DFT results

Ru diffusion along the Σ9 (221)[1-10] symmetric tilt grain boundary in fcc Rh was studied in RPBE (remark: the same calculation in r2SCAN missed its lab check; not relaxed in its magnetic state), where its activation energy in the easiest direction minus the bulk value equals -1.50 eV and its segregation-corrected activation energy difference, Qgb + E_seg − Q_bulk (easiest direction) equals -1.54 eV. Within PBEsol, Ga diffusion along the symmetric tilt grain boundary of hcp Ru with boundary plane (10-12) and tilt axis [1-210] (remark: the same calculation in r2SCAN missed its lab check; may depend on the cell's width) is found to have an activation energy in the easiest direction minus the bulk value of -1.24 eV and a segregation-corrected activation energy difference, Qgb + E_seg − Q_bulk (easiest direction) of -1.90 eV.